{"formula": "CoNiB", "sg": "Pnma", "xc": "r²SCAN", "ΔEf [eV per atom]": -0.18}